formula & case & functional & remark & indium-115 quadrupolar coupling C_Q [MHz] & asymmetry η$_{Q}$ of the quadrupole coupling tensor \\
\hline
low-density a-InGaZnO$_{4}$ model with ρ = 4.75 g·cm⁻³ & In atom (with a share of the trapped electrons; neighbours O at 2.27, 2.27, 2.29 and 2.40 Å; nearest metal Zn at 2.68 Å; 1.6 Å from the defect) at an O vacancy (charge 0; the missing O was bonded to 1 In and 3 Zn; nearest metals Zn at 1.6 Å, In at 1.6 Å, Zn at 2.3 Å, Zn at 3.0 Å and Zn at 3.1 Å) & r²SCAN & such values missed their lab check, which had only other elements; a learned potential made the glass; includes a lasting rearrangement of the glass & -196 & 0.27 \\